TlGaMo2O8 (P-3m1) / r2SCAN shifted to the HSE06 gap / zero-frequency electronic refractive index 1.95 / high-frequency dielectric constant 3.81 / index of refraction n for 589 nm light 2.00 / long-wavelength refractive-index anisotropy 0.030 / birefringence (λ = 589 nm) 0.029 / constringence 27
SbBrO2F6 (#13) / r2SCAN+rVV10 / energy above hull (E_hull) 53 meV/atom / E_coh per atom 3.11 eV/atom / ρ 3.97 g cm⁻³ / E_form (SOC) -1.576 eV/atom
InLa5 (#189) / DFT-r2SCAN / unscreened intraband plasma energy 2.63 eV / lowest plasmon energy 9.83 eV / −Re(ε)/Im(ε) at a wavelength of 633 nm 0.48 / absorptance averaged over the solar spectrum in the opaque limit 29 % / luminous transmittance of a 10 nm thick film 18 % / spectral width of the indefinite-permittivity range 0.00 eV
HfUBaS6 (#163) / r2SCAN shifted to the HSE06 gap + spin-orbit coupling / zero-frequency electronic refractive index 2.49 / high-frequency dielectric constant 6.18 / index of refraction n for 589 nm light 2.84 / long-wavelength refractive-index anisotropy 0.185 / birefringence (λ = 589 nm) 0.303 / photon energy hν at the 1 per micron onset of direct absorption 2.17 eV
Pd2LuEu (#123) / DFT-r2SCAN / ε_2 at 3 eV excluding the intraband (Drude) term 6.0 / ε_2 at 5 eV excluding the intraband (Drude) term 5.7
AuAgPd4 (#65) / DFT-r2SCAN / absorption cross section per particle volume (C_abs/V) for a small sphere immersed in water, 400 to 700 nm 19 μm²/μm³ / absorption cross section per particle volume (C_abs/V) for a small sphere immersed in water, 700 to 1350 nm 4.1 μm²/μm³
WTm6O12 (#148) / DFT-r2SCAN / V/N 12.8 Å³/atom
Ba2V3O9H (#11) / r2SCAN+U / number of 1s electrons per hydrogen atom in filled states 0.3 / hydrogen 1s band centre (filled states only, valence band top at zero) -7.36 eV
FeMg2B6 (#55) / DFT-r2SCAN / average QTAIM atomic volume of Mg 4.8 Å^3 / average QTAIM atomic volume of Fe 10.0 Å^3 / average QTAIM atomic volume of B 9.9 Å^3
MoGaCa2O6 (#14) / r2SCAN+U / effective density of states for holes at room temperature 5.7e+20 cm^-3 / energy offset ΔE to the next same-spin valence band 0.00 eV / absolute VBM↑–VBM↓ separation 1.76 eV
K2Se3 (Cmc21) / r2SCAN+rVV10 shifted to the HSE06 gap / zero-frequency electronic refractive index 2.41 / high-frequency dielectric constant 5.80 / index of refraction n for 589 nm light 2.75 / long-wavelength refractive-index anisotropy 0.803 / birefringence (λ = 589 nm) 1.283 / photon energy hν at the 1 per micron onset of direct absorption 1.63 eV
ZnRuP (#62) / DFT-r2SCAN / absorption cross section per particle volume (C_abs/V) for a small sphere immersed in water, 400 to 700 nm 9.9 μm²/μm³ / absorption cross section per particle volume (C_abs/V) for a small sphere immersed in water, 700 to 1350 nm 4.9 μm²/μm³